{"compound": "Ba2ZnSb2", "space_group": "Ibam", "system": "temperature: 300, doping: 20", "method": "a constant relaxation time in r2SCAN with spin-orbit coupling", "Seebeck coefficient with 10²⁰ electrons per cm³ at 300 K from the bands alone [μV/K]": -154, "Seebeck coefficient with 10²⁰ holes per cm³ at 300 K from the bands alone [μV/K]": 110}
{"compound": "InSbSi2Te6", "space_group": "R3", "system": "temperature: 300, doping: 20", "method": "a constant relaxation time in r2SCAN with spin-orbit coupling", "Seebeck coefficient with 10²⁰ electrons per cm³ at 300 K from the bands alone [μV/K]": -140, "Seebeck coefficient with 10²⁰ holes per cm³ at 300 K from the bands alone [μV/K]": 237}
{"compound": "CuPt-ordered Ga0.5Al0.5As", "space_group": "R3m", "system": "temperature: 300, doping: 20", "method": "a constant relaxation time in r2SCAN with spin-orbit coupling", "Seebeck coefficient with 10²⁰ electrons per cm³ at 300 K from the bands alone [μV/K]": -73, "Seebeck coefficient with 10²⁰ holes per cm³ at 300 K from the bands alone [μV/K]": 117}